Calculated properties

r2SCAN meta-GGA gives N at the Σ5 (310)[001] symmetric tilt grain boundary in fcc Rh (interstitial, 4.38 solute atoms per nm²) a min. N-Rh interatomic distance, d_min of 1.92 angstrom, a QTAIM (Bader) atomic charge of the N solute of -0.90 e and a solute-induced expansion normal to the boundary (relative to the clean boundary) of 0.24 angstrom.